A freestanding sheet of P-aurous bromide (4 layers) was studied in PBE+D3(BJ), where its EA equals 3.7 eV. Within PBEsol, the AgTlSe (010) surface (Pnma) (6.9 Å film) is found to have an EA of 4.0 eV. A freestanding sheet of SnPtS4 (P2/m) (1 layer) was studied in optB86b-vdW, where its EA equals 5.0 eV. The (100) surface of Pb5S2Se2Te (I4mm) (4.3 Å film) was studied in PBEsol, where its EA equals 3.3 eV. the ScZnAlO4 (11-20) surface (R3m) (6.5 Å film) was studied in LDA, where its EA equals 2.9 eV. Experiment gives AgCl (Fm-3m) an electron affinity of 3 eV. the B1 silver monochloride (001) surface (11.2 Å film) was studied in PBE0@PBE, where its EA equals 3.8 eV. Within revPBE, a sheet of HfTiN2Cl2 (P21/m) (2 layers) is found to have an EA of 5.3 eV. Within r2SCAN, the wurtzite magnesium monosulfide (10-10) surface (P63mc) (3.5 Å film) is found to have an EA of 2.4 eV. Within PBE, the (010) surface of Si2CGe (Cm) (6.9 Å film) is found to have an EA of 4.6 eV. Within r2SCAN, a freestanding sheet of HfSSe (P3m1) (1 layer) (remark: doubtful) is found to have an EA of 4.9 eV. Within PBE+D3(BJ), a freestanding sheet of BiSbTe3 (P2/m) (1 layer) is found to have an EA of 4.2 eV. the ordered Mg0.4Zn0.6Te (010) surface (R3m) (4.4 Å film) was studied in HSE06+D3(BJ)-ATM, where its EA equals 2.7 eV. Within PBE, the Ga2CS (11-20) surface (R3m) (3.5 Å film) is found to have an EA of 3.9 eV. the In2AlP2As (11-20) surface (P3m1) (6.1 Å film) was studied in PBEsol, where its EA equals 4.8 eV. Within PBEsol, a freestanding sheet of ordered Hf0.5Zr0.5S2 is found to have an EA of 5.3 eV. Experiment gives AlAs (F-43m) an electron affinity of 3.5 eV (approximate value). Within BLYP, the aluminium arsenide (110) surface (6.1 Å film) is found to have an EA of 4.6 eV. Within rev-vdW-DF2, a freestanding sheet of CdGeSe2 (R3m) (1 layer) (remark: doubtful) is found to have an EA of 5.7 eV. Within HSEsol, the (110) surface of cubic BaCl2 (Fm-3m) (15.5 Å film) is found to have an EA of 1.2 eV. the ordered Ga0.5Al0.5Sb (11-20) surface (P3m1) (8.8 Å film) was studied in PBE, where its EA equals 3.9 eV. Experimentally, AlN (P63mc) has an electron affinity of 1.9 eV. the aluminium nitride (11-20) surface (6.3 Å film) was studied in PBE, where its EA equals 3.1 eV. the Cd2MnS3 (010) surface (Imm2) (12.1 Å film) was studied in PBE, where its EA equals 4.4 eV. Within HSE06@PBE, the ordered Mg0.5Zn0.5O (100) surface (Pmn21) (4.9 Å film) is found to have an EA of 3.2 eV. Within r2SCAN, the germanium (111) surface (13.3 Å film, hydrogen-capped) is found to have an EA of 4.1 eV. Within HSE06, a freestanding sheet of CaCdBr4 is found to have an EA of 3.7 eV. Measurements on BN (cubic, F-43m) find an electron affinity of -0.3 eV. Within rev-vdW-DF2, a freestanding sheet of r-boron nitride (1 layer) is found to have an EA of 1.7 eV. Within LDA, the tetragonal AGS (110) surface (8.0 Å film) is found to have an EA of 4.6 eV. the Al2GeSiO7 (010) surface (Cm) (3.9 Å film) was studied in PBEsol, where its EA equals 4.5 eV. A sheet of beta-GaS (P63/mmc) (2 layers) was studied in HSE06@PBE, where its EA equals 3.7 eV. Within rev-vdW-DF2, a freestanding sheet of indium oxide bromide (Pmmn) (1 layer) is found to have an EA of 5.1 eV. As measured, GaSe (phase not stated) has an electron affinity of 3.35 eV. A sheet of δ-GaSe (P63mc) (2 layers) was studied in r2SCAN+D3(BJ), where its EA equals 3.8 eV. Within PBE, the ordered In0.5Ga0.25Al0.25As (010) surface (Cm) (4.2 Å film) is found to have an EA of 3.4 eV. Within PBE0@PBE, a freestanding sheet of ordered Hf0.5Zr0.5Se2 (C2/m) (1 layer) is found to have an EA of 4.4 eV.